wurtzite GaN (P6₃mc), boron replacing gallium neighboring zinc replacing gallium (B_{Ga}–Zn_{Ga}), charge 0, spin 1/2, about C1 symmetry, nucleus: Ga with 4 N at 1.92 to 1.94 Å, 1.93 Å from the atom with the most spin / DD-PBE0 on HSE06 geometries / quadrupole coupling eQVzz/h of ⁶⁹Ga: 10.7 MHz / net spin on the atom (in its Voronoi cell): -0.004 electrons